We ran r2SCAN ΔSCF on r2SCAN+rVV10 geometries on an F atom (in F5Mo; bonded to Mo; one of 5 alike) of reacted MoF6 (split into CH3F5Mo (with CH3 from the slab, with no bond to the surface) and F (on Si)) on amorphous SiO2 with 2.1 OSiMe3 and 2.1 OH per nm² (surface concentration Γ = 0.69 nm⁻²) (remark: its lab check passed, but had no case like this; one small patch, and a learned potential made the glass; the surface is metastable, as it has a lower form; other products may be lower; less sure, as electrons probably drifted into a level that the hole pulls down) and found that its F 1s XPS binding energy referred to the vacuum level of the surface before adsorption and calibrated to a single measured peak is 690.65 eV. We ran r2SCAN ΔSCF on r2SCAN+rVV10 geometries on an F atom (bonded to Al of the surface; one of 2 alike) of reacted ClF3 (split into Cl (on Al and Ru), F (on Al and Ru) and 2 × F (on Al)) on bare, unpassivated (110) RuAl (surface concentration Γ = 1.00 nm⁻²) (remark: its lab check passed, but had no case like this; other products may be lower) and found that its Fermi-referenced F 1s XPS binding energy calibrated to a single measured peak is 684.12 eV. We ran r2SCAN ΔSCF on r2SCAN+rVV10 geometries on an F atom (bonded to Si of the surface) of reacted MoF6 (split into F4Mo (on Ni and Si) and 2 × F (on Si)) on clean NiSi(010) (Pnma setting, b the shortest axis) (surface concentration Γ = 0.89 nm⁻²) (remark: its lab check passed, but had no case like this; the thin slab distorts; the surface is metastable, as it has a lower form; other products may be lower) and found that its Fermi-referenced F 1s XPS binding energy calibrated to a single measured peak is 685.01 eV. We ran PBEsol ΔSCF on r2SCAN+rVV10 geometries on a surface F atom (bonded to 2 Hf; 0.3 Å below the adsorbate-free surface's top heavy atom; one of 3 alike) beside intact adsorbed SiMe3(NMe2) on fluorinated monoclinic HfO2(-111), with 18.3 F per nm² (coverage 0.76 per nm²) (remark: its lab check passed, but had no case like this; the surface is metastable, as it has a lower form; a bond of the surface opens) and found that its F 1s XPS binding energy referred to the vacuum level of the surface before adsorption and calibrated to a single measured peak is 692.51 eV. When an F atom (bonded to Si; accepting 2 H bonds from O; one of 4 alike) of intact adsorbed SiF4 on hydroxylated α-Al2O3(0001) (15.3 bridging OH/nm²) (surface concentration Γ = 0.73 nm⁻²) is calculated with r2SCAN ΔSCF on r2SCAN+rVV10 geometries (remark: its lab check passed, but had no case like this; a bond of the surface opens), the F 1s XPS binding energy referred to the vacuum level of the surface before adsorption and calibrated to a single measured peak is 690.19 eV. When an F atom (bonded to C; one of 3 alike) of intact adsorbed CF3COOH on clean Si(100)-p(2×2) with buckled dimers (surface concentration Γ = 0.85 nm⁻²) is calculated with PBEsol ΔSCF on r2SCAN+rVV10 geometries (remark: at best metastable, as a reacted form is lower), the F 1s XPS binding energy referred to the vacuum level of the surface before adsorption and calibrated to a single measured peak is 692.70 eV. When an F atom (bonded to Mo; F-Mo 1.86 Å) of intact adsorbed MoF6 on Mo(110), with half a layer of O in threefold hollows (2×1) (coverage 0.89 per nm²) is calculated with PBEsol ΔSCF on r2SCAN+rVV10 geometries (remark: its lab check passed, but had no case like this; partly dissociated, with a bond stretched by over 18%; at best metastable, as a reacted form is lower; a bond of the surface opens), the Fermi-referenced F 1s XPS binding energy calibrated to a single measured peak is 683.72 eV. We ran r2SCAN ΔSCF on r2SCAN+rVV10 geometries on an F atom (bonded to 3 Ru of the surface; one of 2 alike) of reacted F2 (split into 2 × F (on Ru)) on bare Ru(0001) (coverage 0.99 per nm²) (remark: its lab check passed, but had no case like this; other products may be lower) and found that its Fermi-referenced F 1s XPS binding energy calibrated to a single measured peak is 683.15 eV. When an F atom (in F4HOW; bonded to W; accepting an H bond from O; one of 4 alike) of the adsorbed product of the step O-WF5* + H2O → O-WF4(OH)* + HF (earlier: WF6 binds at O-H and loses F as HF) on am-InGaZnO4 with a surface OH concentration of 6.9 per nm² (surface concentration Γ = 0.86 nm⁻²) is calculated with r2SCAN ΔSCF on r2SCAN+rVV10 geometries (remark: its lab check passed, but had no case like this; one small patch, and a learned potential made the glass; the surface is metastable, as it has a lower form; the product may have lower forms), the F 1s XPS binding energy referred to the vacuum level of the surface before adsorption and calibrated to a single measured peak is 689.88 eV.